Ag1 Cl6 Sn2 Tl1 (P1), Pb substitutional on Sn (3-fold site), 1 out of 6 by DFT-PBEsol -> cell parameter a 6.803 Å, lattice parameter b 7.454 Å, c 7.438 Å, average bond length at the dopant site (3 nearest neighbors) 2.762 Å, volume change per atom -0.048 %
Al1 Ni1 Ru1 Ti1 (F-43m), Cu substitutional on Ni, 1 out of 8 by mBEEF -> average DOS within approximately ±0.4 eV of the Fermi level 0.631 states/eV per atom
Au1 Cs2 Sb1 (Cmcm), neutral Sb antisite on the Au site, supercell of 32 atoms by DFT-HSE06 -> calculated largest E_g near the Fermi energy 1.187 eV, calculated occupied-unoccupied gap 1.187 eV
Ag2 Pd1 Y3 (P-3m1), Pt substitutional on Pd, 1 out of 6 by DFT-PBEsol -> substitutional energy -0.8 eV
B18 Sb1 Y8 (C2/c), dopants far apart by DFT-HSE06 (remark: doubtful: it includes the strain energy of another functional's geometry) -> E(pair) − E(isolated defects) 0.303 eV
Hf1 O8 Si1 Ti2 (Imm2), neutral Ti-site vacancy (site 2 of 2), supercell of 48 atoms by DFT-r2SCAN -> total spin magnetic moment of the cell 4 μB
As1 Sc1 Y1 (P4/nmm), (101) surface, film 14.4 angstroms in thickness by DFT-r2SCAN -> WF 2.8 eV
Co1 Rh2 W1, (100) slab, ~8 Å slab cut parallel to {0001} of the hexagonal parent structure, with Ir occupying the outermost Co sites by HISS -> calculated E_g 0.0 eV
Zr3CoGe2 (Pnma), (001) surface, 5.2 Å film by DFT (LDA) (remark: doubtful: it includes the strain energy of another functional's geometry) -> surface energy σ 1.9 J m-2
Cd1 Mg2 O8 Zn5 (P3m1), neutral Cd antisite on the Mg site (site 2 of 2), supercell of 48 atoms by B3PW91 -> calculated largest E_g near the Fermi energy 2.142 eV, calculated occupied-unoccupied gap 2.142 eV
N1 V8 (P42/mnm), (100) surface, film 12.9 angstroms in thickness by SevenNet-l3i5 (machine-learned potential) -> surface energy σ 2.5 J m-2
Al3 Sc4 Ti1 (P4/mmm) by DFT-HSE06 -> average DOS within approximately ±0.4 eV of the Fermi level 0.374 states/eV per atom, spin polarization around the Fermi energy -7.16 %, max. atomic spin moment m_s 2.031 μB
TiCoAl2 (R-3m) by DFT-PBEsol (remark: doubtful: the cell is unstable against strain in DFT) -> elastic stiffness c11 193.7 GPa, elastic stiffness c12 89.40 GPa, elastic stiffness c13 78.36 GPa, elastic stiffness c33 264.0 GPa, elastic stiffness c44 30.37 GPa
Ag1 Sb1 Sn1 (F-43m), (110) surface, film 9.5 angstroms in thickness by DFT-r2SCAN -> surface energy σ 0.4 J m-2
Mn2AuC (R-3m), (11-20) surface, 7.2 Å film by DFT-HSE06 (remark: doubtful) -> WF 4.0 eV
BaAg2Al2 (I4/mmm), (100) surface, 4.4 Å film by mBEEF -> WF 2.9 eV
HfZr3O (R-3m), Cl substituting for O, 1 in 7 by HSE12 -> average DOS within approximately ±0.4 eV of the Fermi level 0.462 states/eV per atom
La2 Ni1 Y1 (Pnma) by DFT-PBEsol -> cell parameter a 6.932 Å, lattice parameter b 10.03 Å, c 6.288 Å, density ρ 6.463 g cm⁻³, mean NN distance 2.804 Å, shortest interatomic distance 2.804 Å
Al2 Ga2 Mg1 O8 Zn1 (Imm2), neutral H at an interstitial site, 28-site supercell, all Δμ = 0 relative to the elemental phases by DFT-PBEsol -> energy of formation 2.7 eV
tetragonal copper cadmium germanium selenide, Sc substitutional on Cd, 1 out of 5 by DFT-PBEsol -> substitutional energy -1.5 eV
Pb1 Te2 (Pnnm), (001) surface, film 7.1 angstroms in thickness by DFT-r2SCAN -> surface energy σ 0.3 J m-2
LiFePb2O6 (C2/c), (010) surface, 7.9 Å film by DFT-r2SCAN (remark: not the ground state) -> surface energy σ 0.9 J m-2
Nb2Cr3Mo (R-3m) by OFR2 -> atomic volume 14 Å³ per atom
NiAs-type SnCu, Au substitutional on Cu, 1 out of 16 by DFT-PBEsol -> substitutional energy -0.3 eV
Ba2 Cu1 Li1 P2 (P-6m2), (11-20) surface, film 6.4 angstroms in thickness by DFT-HSE06 -> calculated direct band gap 1.149 eV
Ba2 Ir1 Ni1 Zn6 (R-3m), (10-10) surface, film 7.6 angstroms in thickness by DFT-r2SCAN -> surface energy σ 1.0 J m-2
Cd1 S3 Zn2 (Cmc21), (110) surface, film 5.8 angstroms in thickness by DFT-r2SCAN -> EA 3.5 eV
Ni2 Sn1 Y2 (P4/mbm), (100) surface, film 10.9 angstroms in thickness by DFT-PBEsol -> WF 3.0 eV
Ga4 Sb2 Sn1 Te1 (I-42m), Bi substitutional on Te, 1 out of 4 by r2SCAN+D3(BJ)-ATM -> substitutional energy 1.0 eV
Al2 In1 Ti3 (P4/mmm), (110) surface, film 6.1 angstroms in thickness by r2SCAN+SOC -> average DOS within approximately ±0.2 eV of the Fermi level 1.204 states/eV per atom
AgNbSe3 (Cmcm), (100) surface, 3.5 Å film by DFT-HSE06 -> calculated E_g 1.4 eV
Co1 Ga4 Ir1 Sc2 (Amm2), (010) surface, film 4.1 angstroms in thickness by HISS -> average DOS within approximately ±0.2 eV of the Fermi level 0.571 states/eV per atom